[PBEsol] HfTiSn (space group No. 107): formation energy = -0.36 eV/atom